{"formula": "PdAgCd2", "sg": "Fm-3m", "xc": "PBEsol", "atomic volume [Å3/atom]": 17}